DFT results

At the HSE06 ΔSCF on r²SCAN+rVV10 geometries level, a surface Ga atom (bonded to 3 O, and to O of the adsorbate; 1.3 Å below the adsorbate-free surface's top heavy atom) beside intact adsorbed hexafluoroacetylacetone (enol) on amorphous InGaZnO4 surface with OH at an areal density of 6.9 nm⁻² (adsorbed at a surface density of 0.86 × 10¹⁴ per cm²) (remark: its lab check passed, but had no case like this; one small patch, and a learned potential made the glass; the surface is metastable, as it has a lower form; its calibration, in a metal, may not carry over; at best metastable, as a reacted form is lower; a bond of the surface opens) shows a Ga 2p3/2 binding energy (referenced to the vacuum level of the adsorbate-free surface, calibrated to one measured line) of 1122.74 eV.

At the RPA+rSE@PBEsol//r²SCAN+rVV10 level, SiMe3(NMe2) adsorbed on amorphous SiO2 with 4.1 OH per nm² (molecular adsorption, coverage 0.69 nm⁻²) (remark: not checked against measurements; one small patch, and a learned potential made the glass; the surface is metastable, as it has a lower form) shows an adsorption energy E_ads (negative = exothermic) of -1.01 eV.